DFT results

When side-chain bond scission in cyclo[C(CH(CH₃)₂)CHCC(CH₃)(O)CHCH]* to form cyclo[C(CH(CH₂)(CH₃))CHCC(CH₃)(O)CHCH]* and H* on Ru(101̄5) is calculated with rev-vdW-DF2, the C-H distance in the transition state (breaking bond) is 1.50 Å, the magnitude of the transition state's imaginary frequency (rigid slab) is 974 cm-1, the net Bader charge on the adsorbate in the transition state is -1.24 e and the zero-point correction to the forward barrier is -0.15 eV.

When the reaction NH3(g) → NH2* + H* (dissociative adsorption) at facing atoms of two dimer rows (bare Si and bare Si) on clean silicon (001) surface with the 2×1 reconstruction (2.36 nm² cell) is calculated with r2SCAN+rVV10 (remark: the path was followed in a higher electronic state), the zero-point correction to the reaction energy (from the separated reactants to the product) is 0.00 eV.

When RhCp(CO)2 adsorbed on Rh(111) precovered with 3.8 NH per nm² (1.57 nm² cell) is calculated with r2SCAN+rVV10//rev-vdW-DF2 (remark: the same calculation in rev-vdW-DF2 missed its lab check on clean surfaces; it may split as it lands; the slab's lower magnetic state isn't used), the change in adsorption energy from the clean surface (positive if weaker) is 0.30 eV.

We ran r2SCAN+rVV10 on the reaction N-H* + MoO2(acac)2 → N-MoO2(acac)* + Hacac (MoO2(acac)2 = bis(acetylacetonato)dioxomolybdenum) at a full inhibitor layer of acetylacetone (enol) (bound by Hacac + NH2* → C5H7O2* + NH3; 3.4 per nm²), less one molecule per cell, on a-Si₃N₄ with 4.3 NH₂/nm² and 4.3 NH/nm² (1.16 nm² cell) (remark: one patch of a glass that a learned potential made; the slab has a lower form) and found that its reacting H-O distance at the transition state is 1.12 Å, its reacting Mo-N distance at the transition state is 2.16 Å, its reacting N-H distance at the transition state is 1.45 Å, its reacting Mo-O distance at the transition state (shorter of two) is 2.12 Å and its reacting Mo-O distance at the transition state (longer of two) is 3.41 Å.

When the reaction Ga-O + HF → Ga-F + H-O of one molecule with one Ga-O bond in amorphous-phase InGaZnO₄ (mean over 3 typical bonds) is calculated with rev-vdW-DF2 on r2SCAN+rVV10 geometries (remark: the same calculation in r2SCAN+rVV10 missed its lab check on reaction energies; a learned potential made the glass; the search is unsure in glasses with a metal; many such bonds gave no path; at some sites the attacked bond doesn't fully break; at some sites it includes a lasting rearrangement of the glass), the reaction energy (from the free gas and the empty glass, negative if favourable) is -0.06 eV.

We ran RPBE ΔSCF on r2SCAN+rVV10 geometries on a Mo atom (bonded to H and 5 Cl, and to Ti of the surface) of intact adsorbed MoCl5 on TiN(111) covered by 2/3 ML O + 1/3 ML OH, both on the N sites that continue the bulk lattice (coverage 1.08 per nm²) (remark: not checked against measurements; an idealized termination; may be in another magnetic state; a bond of the surface opens; less sure for a transition metal in a compound) and found that its core-level Mo 3d5/2 binding-energy shift (relative to Mo bonded to 6 C in gaseous hexacarbonylmolybdenum, after adding the adsorbate-free surface's work function) is -3.33 eV.

We ran HSE06 on r2SCAN geometries on an O atom (bonded to 4 Ga at 1.92 to 2.14 Å) in amorphous Ga-Zn oxide (Ga:Zn = 1:1) (defect-free, quenched sample 2) (remark: such values missed their lab check; a learned potential made the glass) and found that its quadrupole coupling C_Q of ¹⁷O is 3.50 MHz.

When the gas-phase dissociative ionization e⁻ + GaMe2(OiPr) → GaMe2 + OiPr⁺ (rearranged) + 2 e⁻ is calculated with PBE0-D3(BJ)//ωB97X-D3(BJ) (remark: not checked against measurements), the thermochemical threshold energy at 0 K is 9.59 eV.